First-principles data

* a free-standing (111) film of 5 cation layers cut from monoclinic (P21/c) HfO2, with 1 × (O added as a peroxide) on each face per 49 Å² cell: r2SCAN+rVV10 (remark: not checked against measurements) surface stress σ_s parallel to the 7.26 Å side of the cell (+ tensile, − compressive) 2.38 N/m, diagonal component of the surface stress tensor perpendicular to the 7.26 Å lattice vector (tension taken as positive) 4.15 N/m, absolute off-diagonal component of the surface stress tensor, with one axis along the 7.26 Å cell edge 0.34 N/m
* F_ad on the Si-terminated (112) facet of tetragonal MoSi2: detailed balance with unit sticking on optB88-vdW//rev-vdW-DF2 (remark: the same calculation in rev-vdW-DF2 missed its lab check on binding energies) log10 k_des (s⁻¹) at 200 °C -44.5, log10 k_des (s⁻¹) at 300 °C -34.2, log10 k_des (s⁻¹) at 400 °C -27.0
* β-Ga2O3 (C2/m), Mg on Ga's site, in its lowest form at each charge: DFT-HSE06 (remark: not checked against measurements) trap level E_t − E_v (0/+1) 0.41 eV, d(E_T − E_V)/dp, +1/0 level -11 meV/GPa, pressure coefficient of E_C − ε(+1/0) 57 meV/GPa
* OH-covered SiO2 (101) surface (α-cristobalite model) with 4.9 (Si-O)3Si-OH groups per nm², etch step (*O)3Si(OH) + HI(g) → (*O)3SiI + H2O(g) (HI replacing OH), simulation cell with a 1.63 nm² cross-section parallel to the surface: transition-state theory on r2SCAN+rVV10 (remark: this method missed its lab check on barriers) log10 of the rate per empty site in s⁻¹ for gas-phase reactant at 1 Torr crossing the barrier at 25 °C -11.4, log10 of the rate per empty site in s⁻¹ for gas-phase reactant at 1 Torr crossing the barrier at 250 °C -5.7, log10 of the rate per empty site in s⁻¹ for gas-phase reactant at 1 Torr crossing the barrier at 600 °C -2.6, log10(k/s⁻¹) from the adsorbed state at 25 °C -5.5, log10(k/s⁻¹) from the adsorbed state at 250 °C 2.1, log10(k/s⁻¹) from the adsorbed state at 600 °C 6.1
* the gas-phase reaction SeH(NEt2) → SeH + NEt2: PBE0-D3(BJ) reactant Se-N distance to the leaving group 1.846 Å, total Wiberg-Mayer bond order to the leaving ligand 0.96, inverse compliance constant of the breaking bond 277 N/m, atoms-in-molecules (AIM) charge on the leaving ligand in the reactant -0.31 e, D_e (frozen fragment geometries) 224 kJ/mol
* adsorbed HCN on Si/Ti-terminated Ti5Si3(0001): optB88-vdW//rev-vdW-DF2 (remark: the same calculation in rev-vdW-DF2 missed its lab check on binding energies; its magnetic state may differ from rev-vdW-DF2's; the program warned about an electronic state) harmonic Gibbs free energy of adsorption at 10 Pa and 200 °C -2.78 eV, harmonic Gibbs free energy of adsorption at 10 Pa and 300 °C -2.51 eV, harmonic Gibbs free energy of adsorption at 10 Pa and 400 °C -2.25 eV
* tetragonal PbZr0.5Ti0.5O3(001) film (space group P4mm) between two short-circuited IrO2-terminated SrIrO3(001) electrodes, 17 cation planes thick, ending in PbO, ordered alloy, cubic perovskite SrIrO3 strained to fit the film, abrupt single-domain model: TASK on r2SCAN+rVV10 geometries (remark: not checked against measurements; sensitive to spin) out-of-plane electric field E_z inside the film (negative if antiparallel to P) -4.1 MV/cm
* V_O with 2 added H near the a-Al2O3/a-InGa3Zn2O8 interface, a-Al2O3 side of interface 2, d = 0.4 Å: DFT-HSE06 (remark: one site in one model; includes a wider rearrangement of the stack; a lower structure may be missing; the passivant doesn't stay bonded at the defect; an unsure charge correction; not checked against measurements) E_B (bound if positive) relative to 2 separate interstitial H atoms at 4.1 Å in a-Al2O3, for E_F = E_VBM(a-InGa3Zn2O8) -0.06 eV, binding energy (positive if bound) relative to 2 separate atoms of interstitial H 4.1 Å into the amorphous Al2O3, Fermi level at mid-gap of amorphous InGa3Zn2O8 -0.06 eV
* amorphous InZnO_x (In/Zn = 2/1), O atom (neighbours Zn at 1.92 Å (which has 4 O), Zn at 1.97 Å (4 O), Zn at 2.03 Å (4 O), In at 2.22 Å (6 O); 2.7 Å from the defect) at an O vacancy holding two H (charge 0; as two H on metals; the missing O was bonded to 2 In and 2 Zn; nearest metals In at 2.1 Å, Zn at 2.2 Å, Zn at 2.3 Å, In at 2.3 Å and Zn at 3.3 Å): r2SCAN ΔSCF (remark: not checked against measurements; a learned potential made the glass) ΔBE(O 1s) relative to the O mean in the defect-free film -0.25 eV
* Si2N2O (Cmc21, orthorhombic), V_N center, charge +2, spin 1/2, about C1 symmetry, nucleus: N with 3 Si at 1.68 to 1.75 Å, 3.21 Å from the atom with the most spin: DFT-HSE06 (remark: this charge is never the stable one) ¹⁴N HFC principal value A_ii (lowest in magnitude) 5.87 MHz, ¹⁴N HFC principal value A_ii (second largest in magnitude) 6.00 MHz, ¹⁴N hyperfine A-tensor eigenvalue with the largest absolute value 21.0 MHz, core spin-polarisation contribution to the ¹⁴N Fermi contact term -4.79 MHz
* reaction Ru(EtCp)(dmpd)* → Ru(dmpd)* + (EtCp)* on Ru(0001) precovered with 5.0 O per nm², 1.59 nm² cell, dmpd: 2,4-dimethylpentadienyl: optB88-vdW//rev-vdW-DF2 (remark: the same calculation in rev-vdW-DF2 missed its lab check on clean surfaces' barriers; the saddle is mainly another motion than the bond's breaking; the clean surface's value is doubtful) difference in gas-referenced transition-state energy between the covered and clean surfaces (covered − clean) 0.71 eV
* Ir(CH3NC(CH2)NCH3)(CO)2 adsorbed on Si-terminated IrSi(011) (axes b < a < c): r2SCAN+rVV10//rev-vdW-DF2 (remark: the same calculation in rev-vdW-DF2 missed its lab check) reaction energy of formation from solid iridium and the gases CH4, NH3, H2O and H2 6.69 eV